Relaxed structures from a DFT study of the aqueous cleavage of the Si-O bond of SiF3-OAl(OH)2(H2O) (a cluster model of a silicate of Al) by H3PO4; 3 further explicit waters

They can include metastable forms and fragments. Learned potentials proposed many of the starting structures.

The reactants' complex (1 Al, 3 F, 13 H, 11 O, 1 P and 1 Si atoms, singlet), relaxed in B3LYP-D4 in a continuum of water:
30
pbc="F F F"
O -1.114 1.238 -3.407
Al -0.875 0.559 -1.839
O -0.028 -0.989 -1.905
O 0.219 1.596 -0.797
O -2.294 0.429 -0.821
Si -3.079 0.349 0.523
F -4.654 0.452 0.307
F -2.873 -1.017 1.329
F -2.725 1.5 1.565
O 2.422 -1.143 1.101
P 0.901 -1.041 1.465
O 0.374 0.361 1.449
O 0.83 -1.725 2.865
O 0.108 -1.991 0.491
O 2.705 -0.687 -1.416
O -1.528 -1.588 3.928
O 2.68 2.116 -1.646
H -1.671 2.022 -3.507
H -0.277 -1.632 -2.585
H 0.341 1.191 0.131
H 1.127 1.849 -1.136
H 2.606 -0.952 0.105
H -2.127 -1.363 3.194
H -0.08 -1.663 3.319
H 1.774 -0.834 -1.711
H 2.84 0.278 -1.534
H -1.615 -0.853 4.556
H 0.023 -1.652 -0.466
H 2.773 2.534 -2.518
H 3.218 2.654 -1.042

The products' complex (1 Al, 3 F, 13 H, 11 O, 1 P and 1 Si atoms, singlet), relaxed in B3LYP-D4 in a continuum of water:
30
pbc="F F F"
O 1.883 1.099 2.919
Al 0.435 0.766 2.043
O 0.197 -1.05 1.974
O 0.766 1.29 0.34
O -1.088 1.49 2.448
Si 2.107 -1.762 -1.437
F 2.146 -2.075 -3.035
F 1.619 -2.998 -0.489
F 3.707 -2.265 -1.277
O -1.929 -0.542 -1.929
P -1.002 -1.634 -1.295
O -1.353 -2.956 -2.096
O -1.285 -1.911 0.146
O 0.437 -1.199 -1.599
O 2.479 -0.243 -0.851
O -2.81 2.656 0.761
O -1.261 1.861 -1.21
H 1.96 0.841 3.847
H 0.968 -1.633 2.075
H 0.012 1.54 -0.283
H 1.438 0.738 -0.176
H -1.7 0.416 -1.682
H -1.216 -2.91 -3.059
H -2.198 2.272 1.447
H -0.411 -1.44 1.224
H 3.407 -0.103 -0.608
H -1.123 2.517 -1.911
H -2.821 3.611 0.93
H -1.45 1.369 3.337
H -1.912 2.256 -0.553

An intermediate (1 Al, 3 F, 13 H, 11 O, 1 P and 1 Si atoms, singlet), relaxed in B3LYP-D4 in a continuum of water:
30
pbc="F F F"
O 1.49 2.595 2.891
Al 0.75 1.564 1.742
O 0.672 2.173 0.041
O -0.92 1.203 2.325
O 1.449 -0.051 1.442
Si 1.592 -1.114 -0.135
F 1.717 -2.12 -1.505
F 1.134 -2.417 0.832
F 3.216 -1.359 0.248
O -2.456 -0.26 -1.102
P -1.544 -1.104 -0.125
O -1.872 -2.59 -0.468
O -1.884 -0.843 1.318
O -0.105 -0.748 -0.51
O 1.971 0.341 -1.039
O -0.4 -3.577 -2.324
O -1.773 2.339 -1.007
H 2.346 3.003 2.7
H -0.234 2.293 -0.372
H -1.574 1.896 2.507
H -1.394 0.342 1.922
H -2.256 0.719 -1.089
H -1.343 -2.993 -1.249
H -0.669 -3.319 -3.22
H 1.216 1.498 -0.553
H 2.919 0.54 -1.04
H -2.375 2.848 -0.439
H 0.425 -3.072 -2.141
H 1.712 -0.566 2.221
H -1.809 2.777 -1.874

An intermediate (1 Al, 3 F, 13 H, 11 O, 1 P and 1 Si atoms, singlet), relaxed in B3LYP-D4 in a continuum of water:
30
pbc="F F F"
O 1.203 0.16 -2.611
Al 0.289 0.861 -1.025
O -0.401 1.768 0.522
O 2.086 1.288 -0.361
O 0.545 -0.776 -0.145
Si 0.849 -1.465 1.502
F 1.136 -2.087 3.036
F 1.685 -2.738 0.775
F 2.313 -0.532 1.564
O -2.52 -0.779 1.781
P -2.149 -2.114 0.99
O -3.069 -3.228 1.333
O -2.291 -1.779 -0.541
O -0.672 -2.412 1.343
O -0.038 -0.083 2.198
O 0.236 2.609 -1.9
O -1.301 0.288 -1.654
H 2.105 0.444 -2.833
H -1.349 1.971 0.472
H 2.291 2.201 -0.101
H 2.351 0.696 0.387
H -1.674 -0.345 2.096
H 0.703 0.092 -3.441
H 0.346 3.417 -1.37
H -0.28 1.139 1.319
H 0.25 0.134 3.096
H -1.942 0.933 -1.98
H 0.707 2.75 -2.738
H 0.478 -1.505 -0.78
H -1.887 -0.908 -0.936

An intermediate (1 Al, 3 F, 13 H, 11 O, 1 P and 1 Si atoms, singlet), relaxed in B3LYP-D4 in a continuum of water:
30
pbc="F F F"
O 2.083 0.651 -2.167
Al 1.646 0.227 -0.533
O 1.786 1.285 0.846
O 2.583 -1.289 -0.129
O -0.067 -0.275 -0.7
Si -1.324 0.835 -1.346
F -2.36 1.876 -2.132
F -0.213 2.08 -1.064
F -2.276 -0.481 -1.718
O -1.687 -0.278 2.334
P -1.734 1.074 1.71
O -2.88 1.904 2.432
O -0.448 1.939 1.951
O -2.093 1.072 0.209
O -0.411 0.591 -3.039
O 1.588 -2.965 1.454
O -0.924 -2.277 0.767
H 2.612 1.439 -2.353
H 2.517 1.17 1.468
H 3.032 -1.768 -0.846
H 2.21 -1.99 0.556
H 0.619 -2.814 1.303
H -3.022 2.802 2.085
H 0.441 1.655 1.527
H -0.663 1.244 -3.714
H -0.397 -1.12 -0.272
H 1.749 -2.749 2.387
H 0.589 0.659 -2.914
H -1.64 -2.869 0.489
H -1.316 -1.627 1.413

An intermediate (1 Al, 3 F, 13 H, 11 O, 1 P and 1 Si atoms, singlet), relaxed in B3LYP-D4 in a continuum of water:
30
pbc="F F F"
O 3.106 -0.266 -1.289
Al 1.223 -0.086 -0.856
O 1.627 1.08 0.472
O 1.259 -1.686 0.19
O -0.638 -0.015 -0.638
Si -1.887 1.112 0.057
F -1.243 2.329 -0.976
F -2.994 2.186 0.707
F -2.967 0.609 -1.128
O -0.827 -2.141 1.597
P -1.662 -1.044 2.214
O -2.844 -1.824 2.979
O -0.944 -0.108 3.163
O -2.413 -0.184 1.137
O -0.645 1.69 1.299
O 0.994 1.389 -2.125
O 0.976 -1.269 -2.418
H 3.717 0.447 -1.037
H 2.1 0.705 1.228
H 2.055 -1.897 0.702
H 0.436 -1.86 0.785
H -3.447 -1.238 3.466
H 3.396 -0.62 -2.146
H 0.188 1.904 -1.879
H -0.72 1.168 2.157
H 0.345 1.525 0.994
H 0.698 -2.187 -2.266
H 1.722 2.024 -2.223
H -1.084 -0.802 -0.984
H 0.474 -0.94 -3.182

An intermediate (1 Al, 3 F, 13 H, 11 O, 1 P and 1 Si atoms, singlet), relaxed in B3LYP-D4 in a continuum of water:
30
pbc="F F F"
O -1.1 -1.005 -2.203
Al -0.399 -1.542 -0.684
O -1.551 -1.906 0.591
O 0.682 -2.995 -0.976
O 0.664 -0.314 -0.157
Si 1.601 0.965 0.046
F 2.375 1.678 -1.204
F 1.797 1.593 1.556
F 3.025 0.033 0.323
O -1.201 3.812 -1.351
P -1.033 2.284 -0.948
O -2.252 1.892 -0.175
O -0.903 1.536 -2.319
O 0.278 2.176 -0.157
O -2.222 0.24 1.758
O 3.074 -2.616 -0.236
O -0.285 0.911 3.349
H -1.94 -1.37 -2.515
H -2.286 -2.515 0.433
H 0.38 -3.905 -0.819
H 1.677 -2.904 -0.692
H -0.436 4.207 -1.803
H 3.726 -2.762 -0.94
H -1.023 0.509 -2.304
H -1.465 0.505 2.385
H -2.233 0.925 0.99
H 3.102 -1.65 -0.044
H -1.979 -0.674 1.325
H 0.465 1.254 2.827
H -0.536 1.637 3.942

An intermediate (1 Al, 3 F, 13 H, 11 O, 1 P and 1 Si atoms, singlet), relaxed in B3LYP-D4 in a continuum of water:
30
pbc="F F F"
O -1.589 -0.738 -1.951
Al -0.399 -1.085 -0.738
O -1.157 -1.432 0.864
O 0.647 -2.561 -1.028
O 0.723 0.186 -0.676
Si 1.601 1.459 -0.249
F 2.805 2.03 -1.193
F 1.325 2.235 1.162
F 2.784 0.493 0.57
O -1.286 4.143 -1.93
P -1.007 2.723 -1.262
O -1.785 2.512 -0.008
O -1.47 1.812 -2.456
O 0.522 2.643 -1.084
O -2.307 0.632 1.814
O 2.593 -2.193 0.594
O 0.561 -2.519 2.479
H -2.457 -1.164 -1.953
H -0.539 -1.847 1.559
H 0.279 -3.461 -1.026
H 1.491 -2.542 -0.444
H -1.025 4.9 -1.379
H 3.458 -2.625 0.523
H -1.572 0.819 -2.261
H -2.123 1.33 1.129
H -3.273 0.56 1.86
H 2.752 -1.22 0.559
H -1.661 -0.642 1.294
H 1.385 -2.444 1.946
H 0.727 -2.003 3.284

An intermediate (1 Al, 3 F, 13 H, 11 O, 1 P and 1 Si atoms, singlet), relaxed in B3LYP-D4 in a continuum of water:
30
pbc="F F F"
O -0.498 1.867 -1.611
Al 0.633 0.83 -0.428
O -2.175 0.234 -2.79
O 2.019 2.084 -0.973
O -0.633 -0.294 0.053
Si -1.159 -1.797 0.176
F -0.161 -3.09 0.279
F -1.052 -2 -1.61
F -2.737 -2.186 0.044
O 1.03 -1.139 2.663
P -0.445 -0.895 2.92
O -0.857 0.559 2.958
O -0.835 -1.47 4.375
O -1.327 -1.752 1.945
O 0.208 1.959 1.064
O 2.028 -0.013 0.608
O 1.093 -0.314 -1.959
H -1.175 1.301 -2.104
H -2.092 0.188 -3.755
H 1.964 2.534 -1.832
H 2.956 1.89 -0.801
H 1.669 -0.487 1.45
H -0.59 -2.401 4.504
H -0.98 2.608 -1.21
H -0.218 1.448 1.845
H 0.885 2.551 1.426
H 2.594 -0.648 0.141
H -1.857 -0.633 -2.459
H 0.404 -1.003 -2.093
H 1.307 0.066 -2.827

An intermediate (1 Al, 3 F, 13 H, 11 O, 1 P and 1 Si atoms, singlet), relaxed in B3LYP-D4 in a continuum of water:
30
pbc="F F F"
O -1.456 -3.081 -0.826
Al -0.349 -1.776 -0.643
O 1.323 -2.087 -0.197
O -0.199 -0.761 -2.143
O -1.008 -0.602 0.571
Si -0.903 -0.623 2.364
F -0.903 -0.76 4.021
F -2.341 0.135 2.406
F -0.676 -2.233 2.222
O 1.199 1.848 0.452
P 1.631 0.927 1.538
O 2.526 1.739 2.551
O 2.492 -0.28 1.084
O 0.442 0.369 2.394
O -2.218 0.78 -2.651
O -1.427 1.861 -0.258
O 1.744 0.929 -2.075
H -1.285 -3.765 -1.487
H 2.026 -1.051 0.533
H -1.007 -0.217 -2.431
H 0.591 -0.111 -2.167
H -0.484 2.066 -0.045
H 2.864 1.244 3.319
H 1.563 -2.96 0.147
H -2.031 1.352 -1.871
H -2.109 1.35 -3.428
H -1.283 0.297 0.214
H -1.965 2.421 0.322
H 1.64 1.641 -2.724
H 1.6 1.349 -1.192

An intermediate (1 Al, 3 F, 13 H, 11 O, 1 P and 1 Si atoms, singlet), relaxed in B3LYP-D4 in a continuum of water:
30
pbc="F F F"
O 1.273 1.669 -1.413
Al 1.148 0.213 -0.097
O 0.763 1.509 1.24
O -0.374 -2.602 -1.557
O -0.656 -0.019 -0.673
Si -2.213 0.847 -0.684
F -3.609 1.744 -0.926
F -1.343 2.22 -0.984
F -2.719 -0.215 -1.825
O -1.392 -1.474 1.906
P -2.106 -0.105 2.267
O -3.305 -0.386 3.11
O -1.082 0.873 2.816
O -2.627 0.496 0.871
O 1.765 -0.974 -1.532
O 3.054 0.554 0.222
O 0.99 -1.176 1.043
H 1.975 2.332 -1.304
H 0.676 2.446 1.01
H -0.79 -2.936 -2.367
H -0.412 -3.335 -0.921
H 3.311 0.933 1.08
H 0.429 2.152 -1.507
H 0.013 1.274 1.927
H 1.917 -0.569 -2.402
H -0.766 -0.958 -0.952
H 3.696 -0.146 0.017
H 1.14 -1.731 -1.678
H 1.658 -1.262 1.734
H -0.418 -1.373 1.577

The products' complex (1 Al, 3 F, 13 H, 11 O, 1 P and 1 Si atoms, singlet), relaxed in B3LYP-D4 in a continuum of water:
30
pbc="F F F"
O 0.744 2.963 0.995
Al 0.248 1.828 -0.543
O 0.956 0.397 0.487
O 2.103 1.963 -1.241
O -0.154 0.615 -2.017
Si 0.158 -3.029 -0.45
F -0.677 -1.877 -1.423
F -0.235 -4.159 -1.562
F 1.017 -4.198 0.414
O -2.461 -0.785 0.872
P -1.502 -1.624 1.67
O -2.386 -2.379 2.771
O -0.355 -0.887 2.313
O -0.929 -2.826 0.806
O 1.504 -2.038 -0.561
O -0.213 3.31 -1.416
O -1.493 1.496 0.188
H 0.844 2.566 1.876
H 1.282 -0.406 0.005
H 2.85 1.683 -0.686
H 2.344 2.82 -1.63
H -0.34 -0.336 -1.807
H 0.23 3.78 1.111
H -1.876 -2.93 3.389
H 0.445 0.015 1.274
H 2.293 -2.396 -0.126
H -1.879 0.585 0.437
H -0.761 3.189 -2.201
H 0.455 0.623 -2.773
H -2.212 2.038 -0.172

The reactants' complex (1 Al, 3 F, 13 H, 11 O, 1 P and 1 Si atoms, singlet), relaxed in B3LYP-D4 in a continuum of water:
30
pbc="F F F"
O 0.29 -0.769 -1.896
Al -0.713 -0.786 -0.383
O -0.609 -2.775 -0.382
O 0.893 -0.785 0.715
O -1.771 -0.932 1.101
Si -1.634 -1.161 2.635
F -0.872 0 3.434
F -3.049 -1.271 3.367
F -0.86 -2.498 3.048
O 2.512 0.436 -1.969
P 2.6 1.708 -1.032
O 2.367 1.311 0.415
O 1.261 2.567 -1.404
O 3.832 2.482 -1.354
O -2.392 -0.874 -1.432
O 0.231 2.279 1.855
O -0.829 1.138 -0.281
H -0.142 -0.702 -2.757
H -0.322 -3.19 -1.211
H 1.443 -1.582 0.676
H 1.514 0.016 0.619
H 1.599 -0.068 -1.936
H 1.097 2.028 1.451
H 1.269 2.93 -2.305
H -3.203 -0.642 -0.949
H -2.444 -0.43 -2.295
H 0.13 1.692 2.621
H -1.364 -3.29 -0.053
H -0.596 1.552 0.603
H -0.237 1.616 -0.905
